DFT results

At the r²SCAN+rVV10 with HSE06 band edges level, CaMg$_2$Sb$_2$(0001)/Ge$_2$Sb$_2$Te$_5$(0001) shows a valence-band offset (CaMg$_2$Sb$_2$ minus Ge$_2$Sb$_2$Te$_5$) of 0.32 eV and a conduction-band offset (CaMg$_2$Sb$_2$ minus Ge$_2$Sb$_2$Te$_5$) of 1.16 eV.
According to r²SCAN+rVV10 with HSE06 band edges, P4/nmm Ba2OTe(001) on P-4m2 AlInP2(001) [zincblende (100)] has a valence-band offset (Ba$_2$OTe minus AlInP$_2$) of -0.47 eV and a conduction-band offset (Ba$_2$OTe minus AlInP$_2$) of -0.24 eV.